Simulation summary

Calculations on a (001)-oriented MoTi5 surface (P-1, No. 2) (thickness t = 6.6 Å) with optPBE-vdW yield a DOS near EF (about ±0.2 eV) of 1.936 states/eV per atom.
Calculations on the (110) surface of Y4AgAl3 (P4/mmm) (12.6 Å film) with r2SCAN+SOC yield a calculated bandgap energy of 0.0 eV.
With r2SCAN+rVV10, we obtain for In(Au) (8-fold site) in Au3Ca2SnZn4 (C222, No. 21) (1 out of 9) a DOS near EF (about ±0.4 eV) of 0.382 states/eV per atom.
With DFT-LDA, we obtain for a (11-20)-oriented CsF6HgNa surface (P312, No. 149) (thickness t = 11.8 Å) (remark: doubtful: it includes the strain energy of another functional's geometry) an E_surf of 0.3 J/m^2.
With GGA-PBEsol, we obtain for Ge2HfO8Sn (Cmmm, No. 65) a heat of formation of -2.1 eV atom⁻¹.
Calculations on a (100)-oriented Al2HfTi2 surface (P4/mbm, No. 127) (thickness t = 7.4 Å) with r²SCAN yield a DOS near EF (about ±0.2 eV) of 1.078 states/eV per atom.
With PET-OMat-S (machine-learned potential), we obtain for Ag7Au2 (P-62m, No. 189) a volume per atom of 18 Å³/atom.
With rVV10, we obtain for CrO6Pd2 (C2/m, No. 12) an incompressibility of 77 GPa.
Calculations on Nb substituting for Ta in Ta2Co (I4/mcm) (1 in 16) with r²SCAN yield a DOS near EF (about ±0.4 eV) of 0.874 states/eV per atom.
Calculations on the (010) surface of Ba2PtAuAl4 (Amm2) (6.4 Å film) with HSE (remark: doubtful: it includes the strain energy of another functional's geometry) yield an E_surf of 1.0 J/m^2.
With GGA-PBEsol, we obtain for Co3Ga2 (P4/mmm) (remark: without LO-TO splitting) a highest Γ-point phonon frequency of 274 cm⁻¹.
With HSE, we obtain for V(Hf)× in HfSbTe (C2/m, No. 12) (30-atom supercell) a DOS near EF (about ±0.4 eV) of 0.262 states/eV per atom.
With GGA-PBEsol, we obtain for Cd(Al) in AlInN6Sc4 (P2/m, No. 10) (1 out of 4) a calculated widest band gap in the vicinity of the Fermi level of 0.939 eV and a calculated gap between the highest occupied and lowest unoccupied levels of 0.000 eV.
Calculations on a neutral N interstitial in CaPtAuAl2 (P4/nmm) (30-atom cell) with r²SCAN yield a DOS near EF (about ±0.4 eV) of 0.421 states/eV per atom.
With MACE-MPA-0 (machine-learned potential), we obtain for Co(Ga)× in CoGaRuTa (F-43m, No. 216) (supercell size: 32 atoms, reference: pure elements) a formation energy of 1.6 eV.
With MACE-MPA-0 (machine-learned potential), we obtain for a (11-20)-oriented Cd2HgO3 surface (R-3m, No. 166) (thickness t = 3.4 Å) an E_surf of 0.4 J/m^2.
With HSE, we obtain for a slab cut parallel to the (10-11) plane of AlP3 (around 10 angstroms thick, outermost aluminum swapped out for germanium) a calculated bandgap energy of 0.0 eV.
Calculations on a (11-20)-oriented Au2SbSn surface (R-3m, No. 166) (thickness t = 14.2 Å) with r²SCAN yield an E_vac − EF of 4.6 eV.
With r2SCAN+rVV10, we obtain for MnScSi (P4/nmm, No. 129) a volume per atom of 16 Å³/atom.
With GGA-PBEsol, we obtain for Ir substituting for Y in Y2C3N6 (P-1) (1 in 6) a calculated widest band gap in the vicinity of the Fermi level of 1.319 eV and a calculated gap between the highest occupied and lowest unoccupied levels of 1.319 eV.
Calculations on Au(Ag) in Ag4Al (C2/m, No. 12) (1 out of 24) with r²SCAN yield an energy of substitution of -0.4 eV.
Calculations on a (110)-oriented NiO4Te surface (Imma, No. 74) (thickness t = 8.5 Å) with TASK (remark: not the ground state) yield a magnetic moment of 0.2 μB/atom.
Calculations on GeLaPd2Sb (P4/nmm, No. 129) with PET-OMat-S (machine-learned potential) (remark: without LO-TO splitting) yield a highest Γ-point phonon frequency of 212 cm⁻¹.
With HSE, we obtain for V(Si)× (next to 8 Co and 2 Ni) in Co3NiSi2 (Pmn2_1, No. 31) (24-atom supercell) a DOS near EF (about ±0.4 eV) of 0.246 states/eV per atom, a spin polarisation near the Fermi level of -0.44 %, a net spin magnetic moment per cell of 16.27 Bohr magnetons and a largest atomic spin magnetic moment of 1.813 Bohr magnetons.